Computed values

titanium nitride fluoride (TiNF) (P4/nmm) | r2SCAN meta-GGA | ⟨V_Bader⟩(Ti) 7.8 Å^3 | ⟨V_Bader⟩(N) 13.8 Å^3 | ⟨V_Bader⟩(F) 13.4 Å^3
La2Rh3IrGe4 (P-4m2) | r2SCAN meta-GGA | ⟨V_Bader⟩(La) 21.1 Å^3 | ⟨V_Bader⟩(Rh) 18.6 Å^3 | ⟨V_Bader⟩(Ir) 21.2 Å^3 | ⟨V_Bader⟩(Ge) 16.9 Å^3
TiVMo2 (P4/mmm) | r2SCAN meta-GGA | ⟨V_Bader⟩(Ti) 10.3 Å^3 | ⟨V_Bader⟩(V) 10.9 Å^3 | ⟨V_Bader⟩(Mo) 19.3 Å^3
TiP-type ZrAs (P63/mmc) | r2SCAN meta-GGA | ⟨V_Bader⟩(Zr) 14.5 Å^3 | ⟨V_Bader⟩(As) 26.4 Å^3
MgZr3Tc2 (P4/mmm) | r2SCAN meta-GGA | ⟨V_Bader⟩(Mg) 13.1 Å^3 | ⟨V_Bader⟩(Zr) 17.4 Å^3 | ⟨V_Bader⟩(Tc) 24.9 Å^3
Co8IrS8 (Fm-3m) | r2SCAN meta-GGA | ⟨V_Bader⟩(Co) 10.5 Å^3 | ⟨V_Bader⟩(Ir) 16.2 Å^3 | ⟨V_Bader⟩(S) 17.0 Å^3
C10H14ClN3O2 (Cc) | r2SCAN+rVV10 | ⟨V_Bader⟩(C) 9.7 Å^3 | ⟨V_Bader⟩(H) 4.5 Å^3 | ⟨V_Bader⟩(O) 19.3 Å^3 | ⟨V_Bader⟩(N) 13.4 Å^3 | ⟨V_Bader⟩(Cl) 33.8 Å^3
ScNbRh6 (Fm-3m) | r2SCAN meta-GGA | ⟨V_Bader⟩(Sc) 9.1 Å^3 | ⟨V_Bader⟩(Nb) 12.2 Å^3 | ⟨V_Bader⟩(Rh) 15.9 Å^3
C16H11NO (P-1) | r2SCAN+rVV10 | ⟨V_Bader⟩(C) 12.0 Å^3 | ⟨V_Bader⟩(H) 6.0 Å^3 | ⟨V_Bader⟩(O) 16.1 Å^3 | ⟨V_Bader⟩(N) 14.7 Å^3
Mn2PdPt3 (Pmc21) | r2SCAN meta-GGA | ⟨V_Bader⟩(Mn) 10.2 Å^3 | ⟨V_Bader⟩(Pd) 15.7 Å^3 | ⟨V_Bader⟩(Pt) 17.8 Å^3
Cu6AgGa (P-6m2) | r2SCAN meta-GGA | ⟨V_Bader⟩(Cu) 11.9 Å^3 | ⟨V_Bader⟩(Ag) 15.4 Å^3 | ⟨V_Bader⟩(Ga) 13.4 Å^3
BaCu4TiO(PO4)4 (P4212) | r2SCAN+U | ⟨V_Bader⟩(Ba) 24.4 Å^3 | ⟨V_Bader⟩(Cu) 10.8 Å^3 | ⟨V_Bader⟩(Ti) 7.8 Å^3 | ⟨V_Bader⟩(P) 2.7 Å^3 | ⟨V_Bader⟩(O) 14.2 Å^3
Ca2Mg3Pt2Ga (Cm) | r2SCAN meta-GGA | ⟨V_Bader⟩(Ca) 15.1 Å^3 | ⟨V_Bader⟩(Mg) 11.4 Å^3 | ⟨V_Bader⟩(Pt) 42.3 Å^3 | ⟨V_Bader⟩(Ga) 24.9 Å^3
Fe2AsTe3 (Pm) | r2SCAN meta-GGA | ⟨V_Bader⟩(Fe) 12.0 Å^3 | ⟨V_Bader⟩(As) 21.4 Å^3 | ⟨V_Bader⟩(Te) 25.5 Å^3
CGGG (Ca3Ga2Ge3O12) (Ia-3d) | r2SCAN meta-GGA | ⟨V_Bader⟩(Ca) 11.1 Å^3 | ⟨V_Bader⟩(Ga) 6.9 Å^3 | ⟨V_Bader⟩(Ge) 7.9 Å^3 | ⟨V_Bader⟩(O) 13.3 Å^3
CoIrSn4 (P4/mmm) | r2SCAN meta-GGA | ⟨V_Bader⟩(Co) 15.3 Å^3 | ⟨V_Bader⟩(Ir) 23.9 Å^3 | ⟨V_Bader⟩(Sn) 20.9 Å^3
LaCuAg (C2/m) | r2SCAN meta-GGA | ⟨V_Bader⟩(La) 23.3 Å^3 | ⟨V_Bader⟩(Cu) 18.6 Å^3 | ⟨V_Bader⟩(Ag) 24.1 Å^3
Tl2Cu2PuSe4 (C2/m) | r2SCAN+rVV10 | ⟨V_Bader⟩(Tl) 29.5 Å^3 | ⟨V_Bader⟩(Cu) 13.6 Å^3 | ⟨V_Bader⟩(Pu) 19.6 Å^3 | ⟨V_Bader⟩(Se) 28.3 Å^3
Y6Ag5Sn (Immm) | r2SCAN meta-GGA | ⟨V_Bader⟩(Y) 17.3 Å^3 | ⟨V_Bader⟩(Ag) 30.5 Å^3 | ⟨V_Bader⟩(Sn) 36.6 Å^3
MgNi3N (Pm-3m) | r2SCAN meta-GGA | ⟨V_Bader⟩(Mg) 5.3 Å^3 | ⟨V_Bader⟩(Ni) 13.5 Å^3 | ⟨V_Bader⟩(N) 8.0 Å^3
Ca(SeH)I (P63mc) | r2SCAN+rVV10 | ⟨V_Bader⟩(Ca) 14.6 Å^3 | ⟨V_Bader⟩(H) 7.7 Å^3 | ⟨V_Bader⟩(Se) 39.8 Å^3 | ⟨V_Bader⟩(I) 52.7 Å^3
Hf10AgSb5 (I422) | r2SCAN meta-GGA | ⟨V_Bader⟩(Hf) 17.4 Å^3 | ⟨V_Bader⟩(Ag) 22.7 Å^3 | ⟨V_Bader⟩(Sb) 28.4 Å^3
Cs3Sc3ZrS8 (R-3m) | r2SCAN+rVV10 | ⟨V_Bader⟩(Cs) 34.1 Å^3 | ⟨V_Bader⟩(Sc) 10.2 Å^3 | ⟨V_Bader⟩(Zr) 12.5 Å^3 | ⟨V_Bader⟩(S) 30.4 Å^3
C12H17NO4S (P21) | r2SCAN+rVV10 | ⟨V_Bader⟩(C) 9.0 Å^3 | ⟨V_Bader⟩(H) 5.4 Å^3 | ⟨V_Bader⟩(O) 16.7 Å^3 | ⟨V_Bader⟩(N) 12.5 Å^3 | ⟨V_Bader⟩(S) 30.0 Å^3
ScIr2Ga4 (R-3m) | r2SCAN meta-GGA | ⟨V_Bader⟩(Sc) 9.9 Å^3 | ⟨V_Bader⟩(Ir) 23.0 Å^3 | ⟨V_Bader⟩(Ga) 14.1 Å^3
Ag3ZnAl2 (Imma) | r2SCAN meta-GGA | ⟨V_Bader⟩(Ag) 19.4 Å^3 | ⟨V_Bader⟩(Zn) 14.0 Å^3 | ⟨V_Bader⟩(Al) 12.0 Å^3
Y2Te4O11 (C2/c) | r2SCAN meta-GGA | ⟨V_Bader⟩(Y) 12.0 Å^3 | ⟨V_Bader⟩(Te) 17.5 Å^3 | ⟨V_Bader⟩(O) 13.9 Å^3
C5H5AgClN3O3 (P21212) | r2SCAN+rVV10 | ⟨V_Bader⟩(Ag) 21.1 Å^3 | ⟨V_Bader⟩(C) 9.5 Å^3 | ⟨V_Bader⟩(O) 15.2 Å^3 | ⟨V_Bader⟩(N) 10.8 Å^3 | ⟨V_Bader⟩(H) 4.9 Å^3 | ⟨V_Bader⟩(Cl) 29.1 Å^3
La6ZnIn (I4/mmm) | r2SCAN meta-GGA | ⟨V_Bader⟩(La) 34.2 Å^3 | ⟨V_Bader⟩(Zn) 30.5 Å^3 | ⟨V_Bader⟩(In) 37.0 Å^3
CaC2O2N2 (R3c) | r2SCAN meta-GGA | ⟨V_Bader⟩(Ca) 12.6 Å^3 | ⟨V_Bader⟩(C) 3.9 Å^3 | ⟨V_Bader⟩(O) 15.0 Å^3 | ⟨V_Bader⟩(N) 13.2 Å^3
C20H32CoN6O12 (P-1) | r2SCAN+rVV10 | ⟨V_Bader⟩(N) 9.6 Å^3 | ⟨V_Bader⟩(H) 5.0 Å^3 | ⟨V_Bader⟩(Co) 9.2 Å^3 | ⟨V_Bader⟩(C) 9.9 Å^3 | ⟨V_Bader⟩(O) 16.9 Å^3
K2ZrSi3O9·H2O (P212121) | r2SCAN meta-GGA | ⟨V_Bader⟩(K) 21.0 Å^3 | ⟨V_Bader⟩(Zr) 10.0 Å^3 | ⟨V_Bader⟩(H) 1.8 Å^3 | ⟨V_Bader⟩(Si) 2.8 Å^3 | ⟨V_Bader⟩(O) 17.7 Å^3